Simulation summary

Task: estimate the HSE result for CdHgH3F (Amm2).
Answer: calculated VBM–CBM gap 2.2 eV